Calculated properties

## InAlPSb (space group R3m)
MN12-SX results
remark: doubtful
calculated direct band gap: 0.223 eV

## Pd2Sn2Se5S (space group Cm)
DSH results
calculated band-gap energy: 1.89 eV

## tetragonal K2Ba2BiSb (space group No. 115)
HSE06 results
calculated direct band gap: 1.469 eV

## TaSi3Ge4 (space group Pm)
r2SCAN results
softest optical mode frequency at q = 0 (negative if unstable): 24.22 cm-1